Simulation summary

| Formula | Space group | System | Theory | Remark | Result |
|---|---|---|---|---|---|
| TiSi2 (titanium silicide) | Fm-3m | - | DFT (r2SCAN) | - | electronic DOS in a window of about ±0.2 eV centered on the Fermi energy 0.685 states/eV per atom; mean Fermi velocity ⟨vF⟩ 5.299 10⁵ m/s; spin polarization around the Fermi energy 31.11 %; largest atomic spin magnetic moment 0.584 μ_B |
| InBAsSb | Pmm2 | - | DFT (PBEsol) | - | electronic DOS in a window of about ±0.2 eV centered on the Fermi energy 0.469 states/eV per atom; mean Fermi velocity ⟨vF⟩ 6.428 10⁵ m/s |
| La2ScTiO6 (lanthanum scandium titanium oxide) | Fm-3m | - | DFT (r2SCAN) | - | electronic DOS in a window of about ±0.2 eV centered on the Fermi energy 0.458 states/eV per atom |
| PdCoNi6 intermetallic | R-3m | - | DFT (PBEsol) | - | electronic DOS in a window of about ±0.2 eV centered on the Fermi energy 1.562 states/eV per atom; spin polarization around the Fermi energy -68.05 %; largest atomic spin magnetic moment 1.881 μ_B |
| WIrO4 (tungsten iridium oxide) | P-6m2 | - | LDA (VWN) | - | electronic DOS in a window of about ±0.2 eV centered on the Fermi energy 0.947 states/eV per atom |
| TaAl intermetallic | R-3m | - | DFT (PBE) | - | electronic DOS in a window of about ±0.2 eV centered on the Fermi energy 0.644 states/eV per atom; mean Fermi velocity ⟨vF⟩ 4.725 10⁵ m/s |
| WMo | P21/m | - | PBE+rVV10L | - | electronic DOS in a window of about ±0.2 eV centered on the Fermi energy 0.535 states/eV per atom; mean Fermi velocity ⟨vF⟩ 7.171 10⁵ m/s |
| Mn2PtNi intermetallic | Pmmm | ε_biax = +1.5% in the (001) plane | DFT (r2SCAN) | doubtful | electronic DOS in a window of about ±0.2 eV centered on the Fermi energy 1.294 states/eV per atom; mean Fermi velocity ⟨vF⟩ 2.180 10⁵ m/s |
| Fe2PtNi | Pmmm | +1.2% uniaxial strain along [010] | DFT (LDA) | - | electronic DOS in a window of about ±0.2 eV centered on the Fermi energy 0.706 states/eV per atom; mean Fermi velocity ⟨vF⟩ 3.732 10⁵ m/s; spin polarization around the Fermi energy -30.90 %; largest atomic spin magnetic moment 2.582 μ_B |
| Zr5CN4 | R-3m | -0.8% biaxial strain in the (10-10) plane | DFT (PBEsol) | - | electronic DOS in a window of about ±0.2 eV centered on the Fermi energy 0.319 states/eV per atom; energy difference ΔE with respect to the unstrained lattice 2.365 meV/atom; average in-plane normal stress (+ tensile, − compressive) -4.018 GPa |
| WReS3Te | P3m1 | - | DFT (LDA) | - | electronic DOS in a window of about ±0.2 eV centered on the Fermi energy 0.490 states/eV per atom; largest atomic spin magnetic moment 0.000 μ_B |
| Ga3BP3Sb | P3m1 | - | DFT (PBE) | - | electronic DOS in a window of about ±0.2 eV centered on the Fermi energy 0.149 states/eV per atom |
| ordered Ta0.5Nb0.5Mo | Pmmm | [010]–[001] shear strain: +1.5% | DFT (PBE) | - | electronic DOS in a window of about ±0.2 eV centered on the Fermi energy 0.641 states/eV per atom; mean Fermi velocity ⟨vF⟩ 6.906 10⁵ m/s; energy difference ΔE with respect to the unstrained lattice 1.209 meV/atom; shear stress σs 1.556 GPa |
| VGe3 | Pm-3n | +1.5% uniaxial strain along [111] | DFT (PBE) | - | electronic DOS in a window of about ±0.2 eV centered on the Fermi energy 0.544 states/eV per atom; largest atomic spin magnetic moment 1.390 μ_B |
| Ba2MnFeO6 (barium manganese iron oxide) | P4/mmm | - | DFT (PBEsol) | - | electronic DOS in a window of about ±0.2 eV centered on the Fermi energy 0.333 states/eV per atom; spin polarization around the Fermi energy 59.64 %; largest atomic spin magnetic moment 2.807 μ_B |
| CaTaNb2O6 (calcium tantalum niobium oxide) | Amm2 | ε_biax = -3% in the (100) plane | DFT (PBEsol) | - | electronic DOS in a window of about ±0.2 eV centered on the Fermi energy 0.432 states/eV per atom; energy difference ΔE with respect to the unstrained lattice 26.45 meV/atom; average in-plane normal stress (+ tensile, − compressive) -10.41 GPa |
| TiRh | P4/mmm | - | LDA+SOC | - | electronic DOS in a window of about ±0.2 eV centered on the Fermi energy 1.268 states/eV per atom; mean Fermi velocity ⟨vF⟩ 3.479 10⁵ m/s |
| Al2InBi3 intermetallic | P6/mmm | - | DFT (PBEsol) | - | electronic DOS in a window of about ±0.2 eV centered on the Fermi energy 0.490 states/eV per atom |
| TiNbAlC (titanium niobium aluminum carbide) | P-3m1 | - | DFT (PBE) | - | electronic DOS in a window of about ±0.2 eV centered on the Fermi energy 0.303 states/eV per atom |
| AuAgAl intermetallic | R3m | using the AuAgIn cell parameters | TPSS | - | electronic DOS in a window of about ±0.2 eV centered on the Fermi energy 0.331 states/eV per atom |
| AlVN2H | P-6m2 | ε_biax = +1% in the (0001) plane | DFT (PBEsol) | - | electronic DOS in a window of about ±0.2 eV centered on the Fermi energy 0.249 states/eV per atom; spin polarization around the Fermi energy -40.10 %; largest atomic spin magnetic moment 0.700 μ_B; energy difference ΔE with respect to the unstrained lattice 2.303 meV/atom; average in-plane normal stress (+ tensile, − compressive) 4.443 GPa |
| MnAgAl2 intermetallic | P4/mmm | using the MnNiAl2 cell parameters | DFT (PBEsol) | - | electronic DOS in a window of about ±0.2 eV centered on the Fermi energy 0.513 states/eV per atom; mean Fermi velocity ⟨vF⟩ 3.699 10⁵ m/s; spin polarization around the Fermi energy -54.30 %; largest atomic spin magnetic moment 1.220 μ_B |
| WSnTe4 | P-6m2 | - | DFT (LDA) | - | electronic DOS in a window of about ±0.2 eV centered on the Fermi energy 0.393 states/eV per atom |
| A15 V3Co | - | - | TPSS | doubtful | electronic DOS in a window of about ±0.2 eV centered on the Fermi energy 0.735 states/eV per atom |
| AuSn8Sb (gold tin antimonide) | C222 | - | DFT (r2SCAN) | - | electronic DOS in a window of about ±0.2 eV centered on the Fermi energy 0.451 states/eV per atom |
| K2MoCl6 (potassium molybdenum chloride) | Fm-3m | ε_biax = +0.75% in the (111) plane | DFT (PBE) | - | electronic DOS in a window of about ±0.2 eV centered on the Fermi energy 0.562 states/eV per atom; spin polarization around the Fermi energy 100 %; largest atomic spin magnetic moment 1.694 μ_B |
| RuCoNi intermetallic | P3m1 | ε_biax = +1% in the (0001) plane | WC | - | electronic DOS in a window of about ±0.2 eV centered on the Fermi energy 1.450 states/eV per atom; mean Fermi velocity ⟨vF⟩ 2.963 10⁵ m/s; spin polarization around the Fermi energy -19.27 %; largest atomic spin magnetic moment 1.365 μ_B |
| HfSnSe2Te2 | Pm | +1.2% biaxial strain in the (100) plane | DFT (LDA) | - | electronic DOS in a window of about ±0.2 eV centered on the Fermi energy 0.280 states/eV per atom |
| ordered TiSi0.75Ge0.25 | P2/m | biaxially strained by +2.4% in the (001) plane, cell otherwise fixed | revPBE | - | electronic DOS in a window of about ±0.2 eV centered on the Fermi energy 0.607 states/eV per atom; energy difference ΔE with respect to the unstrained lattice 13.05 meV/atom; average in-plane normal stress (+ tensile, − compressive) 5.227 GPa |
| Ta2NbN3 | P-6 | -0.5% biaxial strain in the (10-10) plane | DFT (PBEsol) | doubtful | electronic DOS in a window of about ±0.2 eV centered on the Fermi energy 0.105 states/eV per atom |
| CuNiAuZn intermetallic | F-43m | using the PdNiAuZn cell parameters | DFT (PBE) | - | electronic DOS in a window of about ±0.2 eV centered on the Fermi energy 0.468 states/eV per atom; mean Fermi velocity ⟨vF⟩ 7.228 10⁵ m/s; largest atomic spin magnetic moment 0.000 μ_B |
| eta-Hf3N2 | R-3m | +2% uniaxial strain along [0001], other dimensions held | RPBE | - | electronic DOS in a window of about ±0.2 eV centered on the Fermi energy 0.308 states/eV per atom; energy difference ΔE with respect to the unstrained lattice 6.859 meV/atom; stress along the uniaxial loading direction (positive for tension) 7.300 GPa |